First-principles data

The (110) surface of SrCaTe2 (space group P4/mmm) (9.7 Å film) was studied in LDA (remark: doubtful: it includes the strain energy of another functional's geometry), where its surface energy equals 0.40 J/m2. Within SevenNet-l3i5 (machine-learned potential), the (11-20) surface of MgCdZnO3 (space group P3m1) (6.3 Å film) is found to have a surface energy of 1.18 J/m2. As measured, Be (hcp, P63/mmc) has a mean surface energy of 1 J/m². Within PET-OMAD-S (machine-learned potential), the (11-20) surface of Be (space group P63/mmc) (13.6 Å film) is found to have a surface energy of 2.33 J/m2. A (0 0 1) slab of ZnWO₄ (zinc tungsten oxide) (space group P2/c) (10.0-Å-thick slab) was studied in PBEsol (remark: doubtful: it includes the strain energy of another functional's geometry), where its surface energy equals 1.19 J/m2. A (101̄0) slab of Fe2P-type Pt₂Ge (5.9-Å-thick slab) was studied in r2SCAN (remark: doubtful: it includes the strain energy of another functional's geometry), where its surface energy equals 1.49 J/m2. A (0 0 1) slab of B1 ZnO (10.7-Å-thick slab) was studied in PBEsol, where its surface energy equals 0.76 J/m2. The (110) surface of TaIrSi2 (space group Pmn21) (10.0 Å film) was studied in PET-MAD-S 1.6 (machine-learned potential), where its surface energy equals 1.27 J/m2. Within PBEsol, a (0 1 0) slab of intermetallic BaSrBi (space group Imm2) (10.4-Å-thick slab) is found to have a surface energy of 0.44 J/m2. The (0001) surface of hexagonal WSi2 (space group P6222) (11.0 Å film) was studied in PBEsol, where its surface energy equals 2.20 J/m2. Within PBE, a (1 1 0) slab of intermetallic NaIn (space group Pm3̄m) (13.4-Å-thick slab) is found to have a surface energy of 0.30 J/m2. Within PBEsol, a (1 0 0) slab of ordered NiGe₀.₅Si₀.₅ (space group Pmn2₁) (10.1-Å-thick slab) is found to have a surface energy of 1.90 J/m2. Experiment gives TiC (Fm-3m) a mean surface energy of 1.19 J/m² (face). Within SevenNet-l3i5 (machine-learned potential), a (1 1 0) slab of zinc-blende TiC (8.4-Å-thick slab) is found to have a surface energy of 1.77 J/m2. A (0 0 1) slab of WRuO₄ (tungsten ruthenium oxide) (space group P4̄2₁m) (5.7-Å-thick slab) was studied in r2SCAN, where its surface energy equals 1.61 J/m2. The (101) surface of C16 Zr2Ni (space group I4/mcm) (6.1 Å film) was studied in PBE, where its surface energy equals 1.75 J/m2. Within PBEsol, a (101̄0) slab of Zr₃CN₂ (space group P3̄m1) (11.3-Å-thick slab) is found to have a surface energy of 2.96 J/m2. Within PBEsol, a (0 1 0) slab of intermetallic NbW₂Mo₂ (space group Fmmm) (9.0-Å-thick slab) is found to have a surface energy of 3.17 J/m2. Within PET-MAD-S 1.6 (machine-learned potential), a (112̄0) slab of CaAl₂Ge₂ (calcium aluminum germanide) (space group P3̄m1) (8.4-Å-thick slab) is found to have a surface energy of 1.00 J/m2. When Ga (Cmce) is measured, the mean surface energy is 0.77 J/m² (293 K). Within PET-OMAD-S (machine-learned potential), a (0 1 0) slab of α-Ga (11.6-Å-thick slab) is found to have a surface energy of 0.85 J/m2. In the lab, CaF2 (phase not stated) shows a surface energy of 0.45 J/m² (78 K). Within SevenNet-l3i5 (machine-learned potential), a (0 1 0) slab of CaF₂ (calcium fluoride) (space group Pnma) (7.1-Å-thick slab) is found to have a surface energy of 0.50 J/m2. Within revTPSS, the (11-20) surface of wurtzite InSb (space group P63mc) (4.6 Å film) (remark: doubtful: it includes the strain energy of another functional's geometry) is found to have a surface energy of 0.30 J/m2. A (1 0 0) slab of RuPdGe₂ (ruthenium palladium germanide) (space group P2₁) (14.5-Å-thick slab) was studied in SevenNet-0 (machine-learned potential), where its surface energy equals 0.68 J/m2. Within PET-OMAD-S (machine-learned potential), a (112̄0) slab of intermetallic AuCuSn₂ (space group P3̄m1) (4.3-Å-thick slab) is found to have a surface energy of 0.81 J/m2. A (112̄0) slab of HfWN₂ (hafnium tungsten nitride) (space group P6̄m2) (4.4-Å-thick slab) was studied in PBEsol (remark: doubtful: it includes the strain energy of another functional's geometry), where its surface energy equals 2.11 J/m2. Within PW91, a (1 0 0) slab of intermetallic Ag₂NiSn (space group Pmn2₁) (9.1-Å-thick slab) (remark: doubtful: it includes the strain energy of another functional's geometry) is found to have a surface energy of 0.62 J/m2.